Pb2SnF8 [No. 12] by LDA → formation energy from the elements -2.61 eV atom⁻¹